When Pt6SiGe (I-42m) is calculated with HSE06, the E_f is -0.54 eV per atom.